{"compound": "TiP2Se6", "space_group": "No. 146", "method": "r2SCAN+rVV10 and r2SCAN", "maximum longitudinal piezoelectric coefficient e33* [C/m2]": 0.08, "maximum longitudinal piezoelectric coefficient d33* [pC/N]": 2.7, "largest shear component of the piezoelectric strain tensor [pC/N]": 5.5, "magnitude of the hydrostatic piezoelectric coefficient dh [pC/N]": 0.5, "maximum longitudinal piezoelectric voltage coefficient g33* [mV m/N]": 22.6, "square of the maximum thickness-mode electromechanical coupling factor [%]": 0.1}
{"compound": "As2TeSe2", "space_group": "No. 12", "system": "p-type conduction", "method": "r2SCAN with spin–orbit coupling", "remark": "The undoped crystal's own electrons and holes change the coefficient by 10 μV/K or more up to 10¹⁸ per cm³ at 600 K and up to 10¹⁹ at 900 K, and the second set's often at heavier doping and lower temperature too. Those values, of which some even have their sign reversed, hang on the gap, and on giving electrons and holes the same relaxation time. r2SCAN usually makes a gap too narrow. HSE06 gives these bands a gap of 0.91 eV", "max. power factor/τ (T = 300 K) [×10¹⁰ W/(m K² s)]": 12, "max. power factor/τ (T = 600 K) [×10¹⁰ W/(m K² s)]": 29, "max. power factor/τ (T = 900 K) [×10¹⁰ W/(m K² s)]": 44}
{"compound": "Sb3O2F5", "space_group": "No. 13", "method": "r2SCAN+rVV10 and r2SCAN", "Raman shift of the strongest line [cm-1]": 521, "area fraction of the most intense Raman line in per cent": 11, "Raman scattering efficiency S of the strongest mode [×10⁻⁹ per cm per sr]": 79, "total Raman scattering efficiency S [×10⁻⁹ per cm per sr]": 690, "⟨ε∞⟩": 3.22}
{"compound": "Ga2Si2O7", "space_group": "No. 14", "system": "p-type conduction", "method": "HSE06 with spin–orbit coupling", "remark": "The holes are so heavy that they may hop rather than move in bands, which the calculation assumes", "max. power factor/τ (T = 300 K) [×10¹⁰ W/(m K² s)]": 21, "max. power factor/τ (T = 600 K) [×10¹⁰ W/(m K² s)]": 23, "max. power factor/τ (T = 900 K) [×10¹⁰ W/(m K² s)]": 23}
{"compound": "Sc3Ni4Si4", "space_group": "No. 71", "method": "r2SCAN", "Sc-projected mean phonon frequency [cm-1]": 222, "Ni-projected mean phonon frequency [cm-1]": 194, "Si-projected mean phonon frequency [cm-1]": 321}
{"compound": "SrAgSeF", "space_group": "P4/nmm", "system": "electrons", "method": "r2SCAN with spin–orbit coupling", "absolute Seebeck coefficient S(T = 300 K) at doping level N = 1e+18 cm⁻³ [μV K⁻¹]": -342, "absolute Seebeck coefficient S(T = 300 K) at doping level N = 1e+19 cm⁻³ [μV K⁻¹]": -160, "absolute Seebeck coefficient S(T = 300 K) at doping level N = 1e+20 cm⁻³ [μV K⁻¹]": -46}
{"compound": "ordered Mg0.125Zn0.875O", "space_group": "No. 156", "system": "p-type conduction", "method": "r2SCAN with spin–orbit coupling", "absolute Seebeck coefficient S(T = 300 K) at doping level N = 1e+18 cm⁻³ [μV K⁻¹]": 639, "absolute Seebeck coefficient S(T = 300 K) at doping level N = 1e+19 cm⁻³ [μV K⁻¹]": 442, "absolute Seebeck coefficient S(T = 300 K) at doping level N = 1e+20 cm⁻³ [μV K⁻¹]": 254, "absolute Seebeck coefficient S(T = 300 K) at doping level N = 1e+21 cm⁻³ [μV K⁻¹]": 104}
{"compound": "K2NaAlAs2", "space_group": "No. 72", "method": "r2SCAN and r2SCAN+rVV10", "static εr": 10}
{"compound": "lacroixite (NaAl(PO4)F)", "system": "p-type conduction", "method": "HSE06 with spin–orbit coupling", "absolute Seebeck coefficient S(T = 300 K) at doping level N = 1e+18 cm⁻³ [μV K⁻¹]": 667, "absolute Seebeck coefficient S(T = 300 K) at doping level N = 1e+19 cm⁻³ [μV K⁻¹]": 469, "absolute Seebeck coefficient S(T = 300 K) at doping level N = 1e+20 cm⁻³ [μV K⁻¹]": 277, "absolute Seebeck coefficient S(T = 300 K) at doping level N = 1e+21 cm⁻³ [μV K⁻¹]": 122}
{"compound": "TaW3", "space_group": "Fm-3m", "system": "at 300 K", "method": "r2SCAN", "third- to second-order force ratio F3/F2 in percent at classical thermal displacements": 7, "four-phonon share of heat-carrying phonon scattering in per cent": 10, "100 × κC/(κP + κC)": 0.00}
{"compound": "TlSmTe2", "space_group": "No. 166", "method": "r2SCAN+rVV10", "maximum phonon frequency [cm-1]": 161, "zone-center wavenumber νLO of the highest longitudinal mode [cm-1]": 161, "average phonon frequency ⟨ω⟩ [cm-1]": 81, "Debye temperature from the mean lattice vibrational frequency [K]": 156, "maximum phonon gap width Δω_max [cm-1]": 0, "zero-point vibrational energy (ZPVE) [meV per atom]": 15.1}
{"compound": "PbPdF4", "space_group": "No. 140", "system": "free carriers (electrons)", "method": "r2SCAN with spin–orbit coupling", "remark": "The undoped crystal's own electrons and holes change the coefficient by 10 μV/K or more up to 10¹⁸ per cm³ at 900 K, and the second set's often at heavier doping and lower temperature too. Those values hang on the gap, and on giving electrons and holes the same relaxation time. r2SCAN usually makes a gap too narrow. HSE06 gives these bands a gap of 2.87 eV", "absolute Seebeck coefficient S(T = 900 K) at doping level N = 1e+18 cm⁻³ [μV K⁻¹]": -675, "absolute Seebeck coefficient S(T = 900 K) at doping level N = 1e+19 cm⁻³ [μV K⁻¹]": -490, "absolute Seebeck coefficient S(T = 900 K) at doping level N = 1e+20 cm⁻³ [μV K⁻¹]": -297, "absolute Seebeck coefficient S(T = 900 K) at doping level N = 1e+21 cm⁻³ [μV K⁻¹]": -135}
{"compound": "BaYAgSe2S", "space_group": "Cmcm", "method": "r2SCAN+rVV10", "Ag-projected mean phonon frequency [cm-1]": 92, "Ba-projected mean phonon frequency [cm-1]": 83, "Y-projected mean phonon frequency [cm-1]": 136, "Se-projected mean phonon frequency [cm-1]": 132, "S-projected mean phonon frequency [cm-1]": 233}
{"compound": "HgSnS", "space_group": "Cmcm", "method": "r2SCAN with spin–orbit coupling", "remark": "The undoped crystal's own electrons and holes change the coefficient by 10 μV/K or more up to 10²⁰ per cm³ at 300 K, up to 10²⁰ at 600 K and up to 10²⁰ at 900 K, and the second set's often at heavier doping and lower temperature too. Those values, of which some even have their sign reversed, hang on the overlap, and on giving electrons and holes the same relaxation time. r2SCAN can close a real gap. HSE06 gives these bands no gap", "Seebeck coefficient α at 300 K without doping [μV K⁻¹]": -15, "Seebeck coefficient α at 600 K without doping [μV K⁻¹]": -15, "Seebeck coefficient α at 900 K without doping [μV K⁻¹]": -12}
{"compound": "Ba3(BO3)P", "space_group": "P63/mmc", "method": "r2SCAN with spin–orbit coupling", "Seebeck coefficient along a at zero doping and T = 900 K [μV K⁻¹]": -529, "Seebeck coefficient along c at zero doping and T = 900 K [μV K⁻¹]": 518}
{"compound": "terbium phosphide", "space_group": "No. 225", "system": "p-type conduction", "method": "HSE06", "absolute Seebeck coefficient S(T = 600 K) at doping level N = 1e+18 cm⁻³ [μV K⁻¹]": -9, "absolute Seebeck coefficient S(T = 600 K) at doping level N = 1e+19 cm⁻³ [μV K⁻¹]": -9, "absolute Seebeck coefficient S(T = 600 K) at doping level N = 1e+20 cm⁻³ [μV K⁻¹]": -6, "absolute Seebeck coefficient S(T = 600 K) at doping level N = 1e+21 cm⁻³ [μV K⁻¹]": 30}
{"compound": "Al10Si2O19", "space_group": "Pm", "method": "r2SCAN", "static εr": 6}
{"compound": "calcium orthotellurate", "space_group": "No. 14", "method": "r2SCAN", "thermal expansion coefficient along the a axis at 300 K [×10⁻⁶ K⁻¹]": 12.9, "linear thermal expansion coefficient αb at 300 K [×10⁻⁶ K⁻¹]": 3.8, "c-axis CTE at 300 K [×10⁻⁶ K⁻¹]": 12.5}
{"compound": "BaSrMgSb2", "space_group": "No. 36", "system": "p-type conduction", "method": "HSE06 with spin–orbit coupling", "absolute Seebeck coefficient S(T = 900 K) at doping level N = 1e+18 cm⁻³ [μV K⁻¹]": 508, "absolute Seebeck coefficient S(T = 900 K) at doping level N = 1e+19 cm⁻³ [μV K⁻¹]": 377, "absolute Seebeck coefficient S(T = 900 K) at doping level N = 1e+20 cm⁻³ [μV K⁻¹]": 201, "absolute Seebeck coefficient S(T = 900 K) at doping level N = 1e+21 cm⁻³ [μV K⁻¹]": 67}
{"compound": "WMo2Se2S4", "space_group": "No. 156", "method": "r2SCAN and r2SCAN+rVV10", "highest polar LO phonon frequency [cm-1]": 466}
{"compound": "CuPtRhS4", "space_group": "Imma", "system": "at 300 K", "method": "r2SCAN", "median heat-carrier MFP [nm]": 130, "median vg of heat-carrying phonons [km/s]": 2.7, "median τph (heat carriers) [ps]": 46}
{"compound": "Na3Ga(HPO4)(PO4)(OH)", "space_group": "No. 12", "system": "free carriers (electrons)", "method": "r2SCAN with spin–orbit coupling", "absolute Seebeck coefficient S(T = 300 K) at doping level N = 1e+18 cm⁻³ [μV K⁻¹]": -403, "absolute Seebeck coefficient S(T = 300 K) at doping level N = 1e+19 cm⁻³ [μV K⁻¹]": -213, "absolute Seebeck coefficient S(T = 300 K) at doping level N = 1e+20 cm⁻³ [μV K⁻¹]": -68}
{"compound": "CaSc2Se4", "space_group": "P2/m", "method": "r2SCAN+rVV10", "Ca-projected mean phonon frequency [cm-1]": 178, "Sc-projected mean phonon frequency [cm-1]": 202, "Se-projected mean phonon frequency [cm-1]": 141}
{"compound": "PdAu2O4", "space_group": "P4/ncc", "method": "r2SCAN", "Pd-projected mean phonon frequency [cm-1]": 217, "Au-projected mean phonon frequency [cm-1]": 154, "O-projected mean phonon frequency [cm-1]": 471}
{"compound": "ordered Mg0.5Zn0.5Te", "space_group": "No. 31", "method": "r2SCAN", "powder SHG coefficient [pm/V]": 22.0, "maximum SHG coefficient d for parallel pump and harmonic polarizations [pm/V]": 32.1, "Miller coefficient [pm/V]": 0.154}
{"compound": "Y4C7", "space_group": "P21/c", "method": "HSE06 with spin–orbit coupling", "undoped Seebeck coefficient at 300 K in the density-of-states scattering model [μV K⁻¹]": -284, "undoped Seebeck coefficient at 600 K in the density-of-states scattering model [μV K⁻¹]": -150, "undoped Seebeck coefficient at 900 K in the density-of-states scattering model [μV K⁻¹]": -122}
{"compound": "ordered RuSb0.5As1.5", "space_group": "No. 6", "system": "free carriers (electrons)", "method": "r2SCAN with spin–orbit coupling", "remark": "The undoped crystal's own electrons and holes change the coefficient by 10 μV/K or more up to 10¹⁸ per cm³ at 300 K, up to 10¹⁹ at 600 K and up to 10²⁰ at 900 K, and the second set's often at heavier doping and lower temperature too. Those values, of which some even have their sign reversed, hang on the gap, and on giving electrons and holes the same relaxation time. r2SCAN usually makes a gap too narrow. HSE06 gives these bands a gap of 0.64 eV", "absolute Seebeck coefficient S(T = 300 K) at doping level N = 1e+18 cm⁻³ [μV K⁻¹]": -525, "absolute Seebeck coefficient S(T = 300 K) at doping level N = 1e+19 cm⁻³ [μV K⁻¹]": -343, "absolute Seebeck coefficient S(T = 300 K) at doping level N = 1e+20 cm⁻³ [μV K⁻¹]": -163, "absolute Seebeck coefficient S(T = 300 K) at doping level N = 1e+21 cm⁻³ [μV K⁻¹]": -59}
{"compound": "SnB4S7", "space_group": "No. 31", "method": "r2SCAN", "elastic modulus c44 [GPa]": 41.9, "elastic modulus c55 [GPa]": 51.0, "elastic modulus c66 [GPa]": 59.0}
{"compound": "La3MgBi5", "space_group": "No. 193", "method": "r2SCAN+rVV10", "one-dimensional rms displacement of La atoms at 298 K [Å]": 0.111, "one-dimensional rms displacement of Mg atoms at 298 K [Å]": 0.132, "one-dimensional rms displacement of Bi atoms at 298 K [Å]": 0.112}
{"compound": "erbium oxysulfide", "space_group": "No. 164", "system": "p-type conduction", "method": "r2SCAN with spin–orbit coupling", "absolute Seebeck coefficient S(T = 300 K) at doping level N = 1e+18 cm⁻³ [μV K⁻¹]": 563, "absolute Seebeck coefficient S(T = 300 K) at doping level N = 1e+19 cm⁻³ [μV K⁻¹]": 367, "absolute Seebeck coefficient S(T = 300 K) at doping level N = 1e+20 cm⁻³ [μV K⁻¹]": 190, "absolute Seebeck coefficient S(T = 300 K) at doping level N = 1e+21 cm⁻³ [μV K⁻¹]": 66}
{"compound": "InCrF6", "space_group": "No. 148", "method": "r2SCAN+U", "one-dimensional rms displacement of In atoms at 298 K [Å]": 0.081, "one-dimensional rms displacement of Cr atoms at 298 K [Å]": 0.077, "one-dimensional rms displacement of F atoms at 298 K [Å]": 0.111}
{"compound": "InGeS3", "space_group": "No. 162", "method": "r2SCAN with spin–orbit coupling", "undoped Seebeck coefficient at 900 K in the density-of-states scattering model [μV K⁻¹]": -789}